[DFT-PBEsol] orthorhombic Mn2IrO4 (Cmmm, no. 65): formation energy = -1.06 eV per atom
[DFT (r2SCAN)] tetragonal TiSnS4 (I-4, no. 82), substitutional In on the Ti site (In_Ti), 1 in 5: substitution energy = 3.36 eV
[EAM (force field)] Ta6W5Mo (Immm): shear modulus (Hill average) = 100.6 GPa, Young's modulus (Hill average) = 264.6 GPa, Poisson's ratio (Hill average) = 0.315, longitudinal speed of sound in a polycrystal = 4.634 km/s, transverse speed of sound in a polycrystal = 2.409 km/s, elastic Debye temperature = 313.6 K
[DFT-PBEsol] Ca4H6BrCl (C2/m): volume = 14.0 Å³ per atom